Simulation summary

Compound	System	Theory	Remark	Lowest removal energy found among the sites, with any ligands supplied by the surface [eV]
H-terminated Si(110) (one H per top Si atom) with 6.4 H per nm² additionally adsorbed	removal of one surface atom as SiH4(g), 1.25 nm² cell	RPBE//r2SCAN+rVV10	not checked against measurements; a rebuilt layer, which a real surface needn't reach; an upper bound	1.62